## Be/Ti co-doped zinc-blende AlN (25% Be and 25% Ti, as fractions of cation sites), stress-free, one quasi-random Al24Be12Ti12N48 cell
HSE06 on r2SCAN+rVV10 geometries results
remark: not checked against measurements
valence-band maximum relative to that of the wurtzite phase, aligned at the anions: -0.27 eV
conduction-band offset relative to the wurtzite phase, aligned at the anions: -0.45 eV

## wurtzite AlN in P63mc, Ge on Al's site next to O on N's site, charge +1, spin 1/2, about Cs symmetry, nucleus: N with 1 Ge at 1.89 Å and 3 Al at 1.90 to 1.93 Å, 1.89 Å from the atom with the most spin, mean of 2 alike
hybrid DFT (HSE06) results
remark: this charge is never the stable one
isotropic ¹⁴N hfcc: 24.4 MHz
dipolar hyperfine coupling T of ¹⁴N (A∥ = A_iso + 2T): 4.40 MHz
¹⁴N quadrupole coupling constant e²qQ/h: 1.90 MHz
quadrupolar asymmetry parameter ηQ: 0.08
atomic spin population (Voronoi partitioning): 0.086 electrons
site-projected net spin of s character (PAW sphere): 0.009 electrons

## BN in F-43m, Si on B's site next to a vacancy of B, charge +1, Cs symmetry
PBEsol at r2SCAN's lattice results
remark: the ground state's spin is unsure
interatomic distance d_Si–N from the defect Si, averaged over 4 adjacent N atoms: 1.690 Å

## OH⁻-mediated Si-Si bond rupture of SiH2(NH2)-SiH3 in aqueous solution, a cluster model of SRN (silicon-rich nitride), 3 further explicit waters, etchant at 1 mol/L, associative path
DLPNO-CCSD(T)/CBS//B3LYP-D4 plus ωB97M-V/SMD solvation results
remark: this method missed its lab check
ΔG‡ at 25 °C (maximum rise in G from the reactants or any prior minimum): 42.7 kJ/mol
log10 of the Eyring rate constant per bond (s⁻¹) at 25 °C and 1 M etchant: 5.3

## 4H-silicon carbide, pair made of Ti incorporated on the Si sublattice and a C self-interstitial (Ti_Si–C_i), 4H polytype, charge +1, spin 1/2, on the quasi-cubic site of Si, about Cs symmetry, nucleus: C with 1 C at 1.29 Å, 2 Si at 1.89 Å and 1 Ti at 2.31 Å, with the most spin
PBEsol on HSE06 geometries results
remark: this charge is never the stable one
isotropic HFCC for ¹³C: 21.8 MHz
b(¹³C) (where A∥ = a + 2b): 22.7 MHz
atomic spin population (Voronoi partitioning): 0.245 electrons

## V_As near the Al2O3/As-terminated GaAs(001) interface, 9.4 Å into the GaAs from interface 1, the upper As-terminated (001) face of GaAs against Al2O3, at a site bonded to 4 Ga
hybrid DFT (HSE06) results
remark: one site in one model
net magnetic moment (spin only) in charge state 0: 1 μB
d_min(Ga–Ga) across the vacancy, q = 0: 2.84 Å
Hirshfeld spin population of the most spin-polarized atom, Ga, charge state 0: 0.33 μB

## amorphous In-Ga-Zn oxide (In:Ga:Zn = 2:3:1), O atom (bonded to 2 In and 1 Ga at 1.86 to 2.18 Å), defect-free, quenched sample 7
DFT (r2SCAN) results
remark: such values missed their lab check; a learned potential made the glass
¹⁷O quadrupole coupling constant (C_Q): 5.06 MHz
ηQ: 0.10

## aqueous oxidation of the Si-C bond in Si(OH)F2-CH2SiH3, a cluster model of SiC or SiCO, by H2O2, 3 further explicit waters, etchant at 1 mol/L, multistep oxidation
LC-ωPBE-D3(BJ)/SMD//B3LYP-D4 results
remark: this method missed its lab check; in ωB97M-V/SMD it lies below a neighboring minimum, so is no barrier from that side
activation free energy ΔG‡ from the isolated reactants to TS1 at 25 °C (H transfer with formation of the Si-O bond): 54.2 kJ/mol

## gas-phase abstraction by CH3 from Cu(dmap)2, giving Cu(CH3N(CH3)CHCH(CH3)O)(dmap) and CH4, dmap: 1-dimethylamino-2-propoxide
transition-state theory with Eckart tunneling on r2SCAN-D4//ωB97X-D3(BJ) results
remark: not checked against measurements
decadic logarithm of the reaction rate constant in cm³ per molecule per second at 100 °C in the high-pressure limit: -28.2
decadic logarithm of the reaction rate constant in cm³ per molecule per second at 200 °C in the high-pressure limit: -25.1
decadic logarithm of the reaction rate constant in cm³ per molecule per second at 300 °C in the high-pressure limit: -23.1
decadic logarithm of the reaction rate constant in cm³ per molecule per second at 400 °C in the high-pressure limit: -21.7

## cubic zinc sulfide, Ag incorporated on the Zn sublattice (Ag_Zn), net spin 1 μB at charge 0 and 0 μB at charge -1
HISS results
remark: such values missed their lab check
vertical emission energy for radiative electron capture at charge state 0: 2.91 eV
vertical optical transition energy for electron ionization at q = -1: 3.49 eV
vertical optical emission energy, defect to valence band, charge -1 before capture: 0.43 eV
vertical photoionisation energy for hole release from charge state 0: 1.01 eV

## hydroxylated MgO(111), with 13.1 bridging OH per nm², reaction O-H* + SiH3(NiPr2) → O-SiH3* + HNiPr2 (first ligand exchange), 0.91 nm² cell
rev-vdW-DF2//r2SCAN+rVV10 results
remark: r2SCAN+rVV10 missed its lab check on barriers; a higher saddle may lie on the way; a lower path may exist
forward barrier from the adsorbed state: 0.79 eV
transition-state energy relative to the separated reactants: 0.31 eV
E(TS) − E(adsorbed products): 1.85 eV
overall barrier for reaction and desorption, taken as the largest uphill energy difference from any earlier to any later state: 0.79 eV

## amorphous In-Ga-Zn oxide (In:Ga:Zn = 3:2:1), O atom (bonded to 2 In and 1 Ga; 2.74 Å from the defect) at an O vacancy holding one H (charge -1; as H on metal; the missing O was bonded to 2 In and 2 Ga; nearest metals Ga at 1.7 Å, Ga at 1.9 Å, In at 2.9 Å, In at 3.4 Å and In at 3.4 Å)
HSE06 on r2SCAN geometries results
remark: such values missed their lab check; a learned potential made the glass; it may ionize in a larger cell; metals trap two of the electrons, and in HSE06 such forms are almost never as stable as charge +1; includes a lasting rearrangement of the glass
¹⁷O quadrupole coupling constant (C_Q): 5.81 MHz

## ordered Hf0.5Zr0.5O2 in Pc, #7, Sr incorporated on the Hf sublattice (Sr_Hf), net spin 1 μB at charge +1 and 0 μB at charge 0
hybrid DFT (HSE06) results
remark: the same atoms are lower as another defect; such values missed their lab check
1D effective phonon energy ħΩ, charge +1, +1/0 CCD: 33 meV
energy released on relaxing charge state 0 from the equilibrium geometry of charge state +1 to its own: 1.48 eV
mean number of phonons emitted (Huang–Rhys factor) on relaxing in charge state 0 from the charge +1 geometry: 38
1D effective phonon energy ħΩ, charge 0, +1/0 CCD: 35 meV
emission FWHM at 0 K for electron capture in charge state +1: 0.63 eV

## a-Ga-Zn-O (cation ratio Ga:Zn = 1:5), Zn atom (bonded to 4 O at 1.92 to 1.99 Å), defect-free, quenched sample 5
DFT (r2SCAN) results
remark: such values missed their lab check; a learned potential made the glass
C_Q(⁶⁷Zn): 10.8 MHz
ηQ: 0.40

## α-Al2O3 in R-3c, Re on Al's site, in its lowest form at each charge
DFT (r2SCAN) results
remark: not checked against measurements
relaxation volume of the defect with charge 0: 8.7 Å³

## oxygen-doped wurtzite Al0.75Sc0.25N (6.25% of the anion sites) with 2.08% compensating cation vacancies, (0001) film at -2% biaxial strain, one quasi-random Al35Sc12N45O3 cell, lowest unconstrained path found for polarization reversal in 48 formula units
r2SCAN+rVV10 results
remark: not checked against measurements
ferroelectric switching energy barrier: 76.2 meV per formula unit

## GaN in P63mc, interstitial Mg at the threading edge (a-type) dislocation, Burgers vector 1/3⟨11-20⟩, line along [0001], glide plane (1-100), core structure: 8 ring, one defect per 10.4 Å of line
DFT (r2SCAN) results
remark: this method missed its lab check in Si; the clean core has a lower form, which was corrected for; the core shifts or is rebuilt, so it depends on the defects' spacing
segregation energy to the dislocation with EF at VBM + 2.03 eV, sign chosen so that positive means attraction: 6.41 eV

## amorphous indium gallium zinc oxide with an atomic ratio of In:Ga:Zn = 1:4:1, Ga atom (bonded to 4 O at 1.82 to 1.89 Å), defect-free, quenched sample 8
DFT (r2SCAN) results
remark: such values missed their lab check; a learned potential made the glass
⁷¹Ga quadrupolar coupling constant C_Q: 20.3 MHz
ηQ: 0.28

## amorphous In-Zn oxide (In:Zn = 5:1), In atom (bonded to 5 O; 2.77 Å from the defect) at two interstitial H from a split H2 (charge 0; as one H on metal and a hydroxyl; the metals nearest to either H are In at 1.8 Å, Zn at 2.3 Å, Zn at 2.4 Å, In at 2.8 Å and In at 2.8 Å)
DFT (r2SCAN) results
remark: such values missed their lab check, which had only other elements; a learned potential made the glass
indium-115 quadrupolar coupling C_Q: 300 MHz
ηQ: 0.84

## NH2NH adsorbed on Mo(110) precovered with 1.1 PhMe per nm², 1.75 nm² cell
optB88-vdW//rev-vdW-DF2 results
remark: the same calculation in rev-vdW-DF2 missed its lab check on clean surfaces; the clean surface's cell may differ in width
ΔE_ads relative to the clean surface (positive = weaker adsorption): 0.14 eV

## ligand-transfer intermediate in the gas-phase reaction RuF5 + SiH2I2 → RuF4I + SiH2FI, quartet, with both the old and the new bonds
PW6B95-D3(BJ)//ωB97X-D3(BJ) results
remark: not checked against measurements
enthalpy change from the free reactants at 298 K: -99.0 kJ/mol

## HF-containing peracetic acid (aq) oxidation of the Si-Ge bond of Si(GeH3)3-GeH3 (SiGe cluster model), 3 further explicit waters, etchant at 1 mol/L, its parts already together, one-step oxidation
ωB97M-V/SMD//B3LYP-D4 results
remark: this method missed its lab check
free energy of the pre-reaction complex with respect to the isolated reactants at 25 °C: 24.1 kJ/mol
GTS − G_reactants (separated reactants) for forming Si-O and Ge-O, breaking Si-Ge and O-O and transferring 3 H, at 25 °C: 125.6 kJ/mol
relative Gibbs energy of the post-reaction complex (25 °C, separated reactants as zero): -387.3 kJ/mol

## the reaction MoO* → Mo* + O* on Si-terminated Mo3Si(110) precovered with 14.8 Si per nm², 1.35 nm² cell
r2SCAN+rVV10//rev-vdW-DF2 results
remark: the same calculation in rev-vdW-DF2 missed its lab check on clean surfaces' barriers; the surface itself rearranges; an adsorbed state may be short-lived; the layer has a lower arrangement that the search missed; the barrier may be too high, as the path starts above the reactants' lowest state; the saddle has no imaginary mode on a rigid slab; a lower path, on which other bonds change too, may exist
activation energy from the adsorbed reactant: 0.67 eV

## lone niobium atom on a free-standing one-layer 1T-TiS2 membrane with two S vacancies, one in each face and as near each other as possible
RPBE on r2SCAN+rVV10 geometries results
remark: not checked against measurements; the empty opening is metastable; a trap on the path costs more to leave; assumes that the spin changes freely
permeation barrier across the sheet, referenced to the landing site: 0.64 eV

## silanol-terminated α-quartz SiO2(0001) slab (geminal SiOH: 9.7 nm⁻²), N atom (in C11H25HfN3; bonded to 2 C and Hf) of reacted HfCp(NMe2)3 (turned into C11H25HfN3 (with H2 from the slab, on O)), coverage 0.70 per nm²
r2SCAN ΔSCF on r2SCAN+rVV10 geometries results
remark: not checked against measurements; other products may be lower
N 1s core-level shift (CLS) vs. N bonded to 2 C and Hf in gas-phase CpHf(NMe2)3, averaged over 3 such atoms: 1.08 eV
initial-state N 1s chemical shift relative to N bonded to 2 C and Hf in gaseous HfCp(NMe2)3, averaged over 3 such sites: 1.72 eV
final-state contribution to the N 1s core-level shift vs. N bonded to 2 C and Hf in gas-phase HfCp(NMe2)3, averaged over 3 such atoms: -0.64 eV

## *Si3H8 + *F → *SiH3SiH2SiH2 + *HF on tetragonal MoSi2(112), Si-terminated, with 14.5 F/nm² preadsorbed, 1.24 nm² cell
rev-vdW-DF2 results
remark: this method missed its lab check on clean surfaces' barriers; the layer has a lower arrangement that the search missed; the barrier may be far too high, as the path may not begin at the reactant's lowest pose; the surface itself rearranges; the layer rearranges into a higher form than its reference, and a lower one may exist; may include a further rebuilding of the surface
change in transition-state energy from the clean surface, with both energies relative to the gas: 1.97 eV

## Ti (titanium) in P6_3/mmc, #194, Ni in an interstitial position (Ni_i)
DFT (r2SCAN) results
remark: not checked against measurements
Ni defect formation energy (reference: elemental bulk Ni): 1.20 eV

## pristine Si(001)(2×1), band of the Ge-H stretch of GeH2 bonded to Ge (one mode per cell) at the reacting site after the step Ge2H6(g) → Ge2H5* + H* (at the two atoms of one dimer (bare Ge and bare Ge)), 2.4 nm² cell
r2SCAN+rVV10 results
remark: the product may have lower forms
vibrational frequency in the harmonic approximation: 2062 cm⁻¹
Morse-corrected vibrational frequency: 1967 cm⁻¹
vibrational wavenumber in the harmonic approximation with hydrogen exchanged for deuterium: 1467 cm⁻¹

## aqueous cleavage of the Hf-O bond in Hf(OH)3-OZr(OH)3 (cluster model of doped or mixed HfO2) by HF with H3O⁺, 3 further explicit waters, etchant at 1 mol/L, its parts already together, a path on which the metal first binds the new group
ωB97M-V/C-PCM//B3LYP-D4 results
remark: this method missed its lab check; the metal has fewer neighbors than in many solids, so may react far more easily than its film; the metal may hold too few waters; ωB97M-V's barriers on metals are below measured ones; forms with a further bridge, which can be much lower, were left out
ΔG‡ at 25 °C (maximum rise in G from the reactants or any prior minimum): 56.5 kJ/mol
base-10 logarithm of the per-bond Eyring rate in s⁻¹ at 25 °C and a pre-associated etchant concentration of 1 mol L⁻¹: 2.9

## O vacancy with added S near the Al2O3/GaN(0001) interface, 0.8 Å into the amorphous Al2O3 from interface 1, the Ga face, (0001), of GaN against Al2O3
TASK results
remark: one site in one model; a metastable level in HSE06; includes a wider rearrangement of the stack; the same calculation in HSE06 missed its lab check
(+2/+1) charge transition level above the VBM of GaN: 0.39 eV

## V_Si(H)_3 defect near the interface of a SiO2 overlayer on Si(001), model 2, 2.7 Å into the Si from interface 1
TASK results
remark: one site in one model; shallow levels aren't counted; includes a wider rearrangement of the stack
equilibrium charge state at EF = E_VBM of Si: 1 e
equilibrium charge state at EF = EC in Si: 0.00 e

## gaseous FeBr2(CO)2, name: dibromodicarbonyliron
ωB97M-V//ωB97X-D3(BJ) results
remark: not checked against measurements; unsure, as CCSD(T) disagrees
vertical IE: 9.23 eV